- Co3PtNi2 (P3m1): PET-OMat-S (machine-learned potential) elastic constant C44 83.98 GPa, ν (Hill average) 0.276, longitudinal acoustic velocity (polycrystalline average) 5.365 km s⁻¹, transverse sound velocity v_t of the polycrystalline aggregate 2.986 km s⁻¹, Θ_D (elastic) 433.5 K
- Zr2TiCu (P4/mmm): PET-OMAD-S (machine-learned potential) elastic constant C44 58.62 GPa, ν (Hill average) 0.348, longitudinal acoustic velocity (polycrystalline average) 4.713 km s⁻¹, transverse sound velocity v_t of the polycrystalline aggregate 2.278 km s⁻¹, Θ_D (elastic) 289.8 K
- W2RhCuAl8 (P312): MACE-MPA-0 (machine-learned potential) elastic constant C44 71.40 GPa, ν (Hill average) 0.345, longitudinal acoustic velocity (polycrystalline average) 5.448 km s⁻¹, transverse sound velocity v_t of the polycrystalline aggregate 2.653 km s⁻¹, Θ_D (elastic) 361.0 K
- RhPt4Al5 (P4/mmm): PET-OMat-S (machine-learned potential) elastic constant C44 77.86 GPa, ν (Hill average) 0.427